Computed values

r2SCAN+rVV10 predicts that the reaction O-La(iPrCp)2* + H2O + H2O → O-La(iPrCp)(OH)* + iPrCpH + H2O (co-reactant's ligand exchange; following O-H* + La(iPrCp)3 → O-La(iPrCp)2* + iPrCpH; the grafted La is bonded to two O and two OH of the surface) on α-cristobalite SiO2(101) with 4.9 single silanols per nm² (1.63 nm² cell) has a post-reaction HOMO level of the slab relative to E_vac (any gaseous by-product removed) of -5.42 eV, a vacuum-aligned lowest empty level of the slab after reaction and purge of any gaseous product of -1.44 eV and a post-step minus pre-step surface dipole moment per cell (outward positive, any released gas excluded) of 0.10 e Å.